First-principles data

| compound | symmetry | system | method | remark | result |
|---|---|---|---|---|---|
| TaTiNi2Ge4 | P4mm | at 10 GPa | DFT-LDA | - | density of states within about 0.2 eV of the Fermi level 0.735 states/eV per atom; largest spin moment on one atom 0.000 μB |
| SnHfS2Te2 | #156 | - | rVV10 | - | density of states within about 0.2 eV of the Fermi level 0.514 states/eV per atom; elastic constant C11 65.06 GPa; elastic constant C12 48.09 GPa; elastic constant C13 11.51 GPa; elastic constant C33 41.28 GPa; elastic constant C44 0.10 GPa |
| CdK2F6 | #225 | keeping the Rb2CdF6 lattice | WC | doubtful: a missing or small moment may come from starting with too little spin, or none | density of states within about 0.2 eV of the Fermi level 1.014 states/eV per atom |
| CuGeAsSe | #160 | - | PBEsol+SOC | - | density of states within about 0.2 eV of the Fermi level 0.165 states/eV per atom; mean Fermi velocity 4.146 10⁵ m/s |
| Zr2Ta2C3Si | Imm2 | - | hybrid DFT (HSE06) | - | density of states within about 0.2 eV of the Fermi level 0.233 states/eV per atom |
| Cu2LaCaAs2 | #164 | - | WC | doubtful: the average over energy may be far from the value at the Fermi level itself, and can even change the other way | density of states within about 0.2 eV of the Fermi level 0.327 states/eV per atom |
| ReW2TaP4 | #5 | - | DFT (PBEsol) | - | density of states within about 0.2 eV of the Fermi level 0.411 states/eV per atom; shear modulus (Hill average) 138.6 GPa; Young's modulus (Hill average) 350.9 GPa; Poisson's ratio (Hill average) 0.266; longitudinal speed of sound in a polycrystal 5.926 km/s; transverse speed of sound in a polycrystal 3.345 km/s |
| Zn2C | #164 | - | DFT-LDA | - | density of states within about 0.2 eV of the Fermi level 0.289 states/eV per atom; mean Fermi velocity 8.293 10⁵ m/s |
| NiReB2 | #38 | - | DFT (PBEsol) | - | density of states within about 0.2 eV of the Fermi level 0.315 states/eV per atom; mean Fermi velocity 3.850 10⁵ m/s; shear modulus (Hill average) 133.8 GPa; Young's modulus (Hill average) 354.0 GPa; Poisson's ratio (Hill average) 0.323; longitudinal speed of sound in a polycrystal 6.440 km/s |
| Ga2ScLa | #123 | +1% [001] uniaxial strain | HISS | - | density of states within about 0.2 eV of the Fermi level 0.431 states/eV per atom; mean Fermi velocity 5.348 10⁵ m/s |
| PdCu3 | #166 | - | optB86b-vdW | - | density of states within about 0.2 eV of the Fermi level 0.354 states/eV per atom; mean Fermi velocity 8.010 10⁵ m/s |
| Co3Al2Ge2 | Immm | +1% biaxial strain in the (100) plane | SOGGA | - | density of states within about 0.2 eV of the Fermi level 0.464 states/eV per atom |
| BaNiSnGe2 | I4mm | - | hybrid DFT (HSE06) | - | density of states within about 0.2 eV of the Fermi level 0.325 states/eV per atom |
| AuTa | #67 | at p = 10 GPa | DFT (r2SCAN) | - | density of states within about 0.2 eV of the Fermi level 0.626 states/eV per atom; mean Fermi velocity 5.296 10⁵ m/s |
| GeIn2S2Te2 | #160 | - | HISS | - | density of states within about 0.2 eV of the Fermi level 0.211 states/eV per atom |
| Au2LaSi2 | #139 | - | r2SCAN+SOC | - | density of states within about 0.2 eV of the Fermi level 0.269 states/eV per atom |
| HgSbP | #156 | - | hybrid DFT (HSE06) | - | density of states within about 0.2 eV of the Fermi level 0.122 states/eV per atom |
| W2HfTiN4 | #25 | - | optPBE-vdW | - | density of states within about 0.2 eV of the Fermi level 0.298 states/eV per atom; spin polarisation near the Fermi level -15.98 %; largest spin moment on one atom 0.162 μB |
| WV2 | #139 | - | DFT (PBEsol) | - | density of states within about 0.2 eV of the Fermi level 1.169 states/eV per atom; mean Fermi velocity 4.242 10⁵ m/s |
| Zr2Hf2CN3 | #25 | - | WC | - | density of states within about 0.2 eV of the Fermi level 0.301 states/eV per atom |
| Nb2Ta2GeSi | #99 | - | HISS+SOC | - | density of states within about 0.2 eV of the Fermi level 0.323 states/eV per atom |
| AlMo | #129 | - | DFT (r2SCAN) | - | density of states within about 0.2 eV of the Fermi level 0.450 states/eV per atom; mean Fermi velocity 4.903 10⁵ m/s; shear modulus (Hill average) 109.0 GPa; Young's modulus (Hill average) 271.7 GPa; elastic constant C11 307.7 GPa; elastic constant C12 99.31 GPa |
| TiZrAs | #139 | at p = 5 GPa | DFT-LDA | - | density of states within about 0.2 eV of the Fermi level 0.531 states/eV per atom |
| ZrW2Mo5 | I4/mmm | on the lattice of TaW2Mo5 | hybrid DFT (HSE06) | - | density of states within about 0.2 eV of the Fermi level 0.410 states/eV per atom |